{"formula": "Ag1 Sc6 Te2", "sg": "P-62m", "xc": "r²SCAN", "energy of formation [eV per atom]": -0.7}
{"formula": "Ag1 Cu1 Ga4", "sg": "P4/mmm", "xc": "r²SCAN", "energy of formation [eV per atom]": 0.0}
{"formula": "In1 Sn2 Te4", "sg": "I-42d", "xc": "r2SCAN+rVV10", "energy of formation [eV per atom]": -0.3}
{"formula": "Al1 Pd1 Pt1 Zn1", "sg": "F-43m", "xc": "r²SCAN", "energy of formation [eV per atom]": -0.8}
{"formula": "La4 Pt4 Sr1", "sg": "I4/m", "xc": "r²SCAN", "energy of formation [eV per atom]": -1.1}
{"formula": "Fe2TiV3(PO4)6", "sg": "P1", "xc": "r2SCAN+U", "energy of formation [eV per atom]": -2.5}
{"formula": "Fr1 Se2 U1", "sg": "P63/mmc", "xc": "r2SCAN+rVV10", "energy of formation [eV per atom]": -1.6}
{"formula": "Cl4 Cr1 Cs2 F2", "sg": "C2/m", "xc": "r2SCAN+U+rVV10", "energy of formation [eV per atom]": -2.1}
{"formula": "C12H14ClN5O4", "sg": "P-1", "xc": "r2SCAN+rVV10", "energy of formation [eV per atom]": -0.3}
{"formula": "Cu1 Sc2 Se4", "sg": "Fd-3m", "xc": "r²SCAN", "energy of formation [eV per atom]": -1.4}
{"formula": "Br6 Ge2 V1", "sg": "C2/m", "xc": "r2SCAN+U+rVV10", "energy of formation [eV per atom]": -0.8}
{"formula": "CmPdCuSi2", "sg": "I-4m2", "xc": "r²SCAN", "energy of formation [eV per atom]": -0.7}
{"formula": "B6 Co1 Sc2", "sg": "Pbam", "xc": "r²SCAN", "energy of formation [eV per atom]": -0.8}
{"formula": "C6H8CaN2O8S2", "sg": "P-1", "xc": "r2SCAN+rVV10", "energy of formation [eV per atom]": -0.9}
{"formula": "Ca1 Co4 O8", "sg": "C2/m", "xc": "r2SCAN+U", "energy of formation [eV per atom]": -1.4}
{"formula": "Cs4 Se8 Sm1 Tb3", "sg": "R-3m", "xc": "r2SCAN+rVV10", "energy of formation [eV per atom]": -2.0}
{"formula": "Au1 Mo4 V5", "sg": "P4/mmm", "xc": "r²SCAN", "energy of formation [eV per atom]": -0.1}
{"formula": "La6Zn2Ga", "sg": "Fmmm", "xc": "r²SCAN", "energy of formation [eV per atom]": -0.3}
{"formula": "Cr1 O10 Si4", "sg": "P-1", "xc": "r2SCAN+U", "energy of formation [eV per atom]": -2.8}
{"formula": "C22H34Cu2I2O4S4", "sg": "C2/m", "xc": "r2SCAN+rVV10", "energy of formation [eV per atom]": -0.2}
{"formula": "MgTiAu4", "sg": "Cmmm", "xc": "r²SCAN", "energy of formation [eV per atom]": -0.5}
{"formula": "Ba1 Te2 Y1", "sg": "R3m", "xc": "r2SCAN+rVV10", "energy of formation [eV per atom]": -1.8}
{"formula": "La1 N4 Ta2", "sg": "Cmcm", "xc": "r²SCAN", "energy of formation [eV per atom]": -1.5}
{"formula": "As3 P2 Sc6 Se1", "sg": "C2/m", "xc": "r²SCAN", "energy of formation [eV per atom]": -1.7}